Calculated properties

Within optB88-vdW//r2SCAN+rVV10, the reaction N-H* + WCl5 → N-WCl4* + HCl at a full inhibitor layer of acetylacetone (enol) (bound by Hacac + NH2* → C5H7O2* + NH3; 3.4 per nm²), less one molecule per cell, on amorphous Si3N4 with 4.3 NH2 and 4.3 NH per nm² (1.16 nm² cell) (remark: not checked against measurements; its edge-sharing tetrahedra may be unusually reactive; one patch of a glass that a learned potential made; the slab has a lower form) is found to have a ΔE, separated reactants → separated products of -0.50 eV.

Within RPBE//rev-vdW-DF2, the reaction Rh(EtCp)(chd)* → Rh(EtCp)* + chd* on Rh(111) (chd: 1,3-cyclohexadiene) (remark: this method puts whole depositions too far uphill) is found to have a reaction energy E_rxn, non-interacting separate adsorbates of -1.67 eV.

Within optB88-vdW//rev-vdW-DF2, the reaction CH3C(O)CHCCH2* → CH3C(O)CHCCH* + H* on Mo(321) (remark: not checked against measurements) is found to have a reaction energy E_rxn, non-interacting separate adsorbates of -0.93 eV.

The reaction Hacac → acac* + H* (by O-H scission, opening one of the surface's Si-O bonds; Hacac = acetylacetone (enol)) on methylated amorphous SiO2 as a model for SiOCH, with 2.8 Si–CH3 nm⁻² and 1.4 OH nm⁻² (1.45 nm² cell) was studied in HSE06-D3(BJ)//r2SCAN+rVV10 (remark: not checked against measurements; one patch of a glass that a learned potential made; the slab may have a lower form), where its final-state energy with products adsorbed, relative to reactants at infinite separation equals -1.00 eV.

The reaction [C4H9S]* + Ru(EtCp)2 → EtCp* + [C4H9S]Ru(EtCp) (Ru(EtCp)2 = bis(ethylcyclopentadienyl)ruthenium) at a full inhibitor layer of butanethiol (bound by BuSH + OH* → C4H9S* + H2O; 2.7 per nm²) on a-TiO2 with an OH site density of 4.1 sites/nm² (1.46 nm² cell) was studied in rev-vdW-DF2//r2SCAN+rVV10 (remark: not checked against measurements; one patch of a glass that a learned potential made; the separated products may be too high), where its ΔE, separated reactants → separated products equals 1.60 eV.

Within rev-vdW-DF2, the Cl-transfer step from adsorbed SiCl3CH3 to the Cu(111) surface, SiCl3CH3* → SiCl2CH3* + Cl* (remark: not checked against measurements) is found to have a reaction energy E_rxn, non-interacting separate adsorbates of -0.50 eV.

Within optB88-vdW//rev-vdW-DF2, cyclo[C(CHC)CH(O)CHCHCHCH]* + O* → cyclo[C(CHC)CH(O)CCHCHCH]* + OH* on Ru(10-15) (remark: not checked against measurements) is found to have a reaction energy E_rxn, non-interacting separate adsorbates of 0.90 eV.

Within RPBE//rev-vdW-DF2, the reaction Ta(N(CH3)2)2* → Ta(N(CH3)2)* + N(CH3)2* on Al-terminated Al3Ta(110) (remark: this method puts whole depositions too far uphill) is found to have a reaction energy E_rxn, non-interacting separate adsorbates of -0.14 eV.

The reaction SiHSiH3(g) + H* → SiH2(SiH3)* (insertion in a surface bond) at a surface Ge atom next to Si on hydrogen-covered silicon (001) 2×1 surface (2.36 nm² cell) was studied in HSE06-D3(BJ)//r2SCAN+rVV10 (remark: not checked against measurements; a structure isn't fully relaxed), where its reaction energy ΔE, separated reactants → product equals -3.26 eV.

Within r2SCAN+rVV10, the etch step HF(g) → F (on 1 Zr) + H (on 1 N) (HF splitting its H-F bond, starting over Zr and N) on pristine ZrN(100) surface (1.36 nm² cell) (remark: not checked against measurements; its electronic state is in doubt) is found to have a ΔE_rxn (separated reactants → product) of -1.76 eV.

The reaction O-H* + SiMe3(NMe2) → O-SiMe3* + HNMe2 (SiMe3(NMe2) = (dimethylamino)trimethylsilane) on a-WO3 with 4.1 OH/nm² (W native oxide model) (1.46 nm² cell) was studied in HSE06-D3(BJ)//r2SCAN+rVV10 (remark: not checked against measurements; one patch of a glass that a learned potential made), where its final-state energy with products adsorbed, relative to reactants at infinite separation equals -0.89 eV, its ΔE, separated reactants → separated products equals -0.87 eV and its energy of desorption of the volatile product equals 0.02 eV.

Within ωB97M-V//r2SCAN+rVV10, the reaction O-H* + BCl3 → O-BCl2* + HCl on a-HfO2 with an OH site density of 6.7 sites/nm² (1.19 nm² cell) (remark: not checked against measurements; one patch of a glass that a learned potential made) is found to have a ΔE, separated reactants → separated products of -1.09 eV.

Within optB88-vdW//rev-vdW-DF2, the reaction HfI2* → HfI* + I* on Si-terminated HfSi(210) (axes b < c < a) (remark: this method puts whole depositions too far uphill) is found to have a reaction energy E_rxn, non-interacting separate adsorbates of 0.98 eV.

dissociation of adsorbed SiBrCl2 into SiCl2* and Br* on Si-terminated t-WSi2(112) (tetragonal) was studied in rev-vdW-DF2 (remark: not checked against measurements), where its reaction energy E_rxn, non-interacting separate adsorbates equals -0.44 eV.

The reaction SnCl4(g) → SnCl3* + Cl* (dissociative adsorption) at the two atoms of the upper terrace's last dimer (bare Si and bare Si) on otherwise H-covered Si(001)-(2×1) with SB steps (rebonded) (4.73 nm² cell) was studied in HSE06-D3(BJ)//r2SCAN+rVV10 (remark: not checked against measurements; a bare dimer is flat rather than buckled in some state), where its reaction energy ΔE, separated reactants → product equals -3.36 eV.

Within rev-vdW-DF2 on r2SCAN+rVV10 geometries, the reaction Mg-O + H2O → Mg-OH + H-O of one molecule with one Mg-O bond in glassy CaMgSi2O6 (at one 1.97 Å bond picked as typical, with the attacked Mg bonded to 6 O, and the leaving O to 1 Si, 1 Mg and 1 Ca at angles of 101° and 129° to the bond) (remark: the same calculation in r2SCAN+rVV10 missed its lab check on reaction energies; a learned potential made the glass; other bonds change too; the search is unsure in glasses with a metal; the attacked bond doesn't fully break) is found to have an E(product) − E(empty glass) − E(free molecule) of 0.31 eV.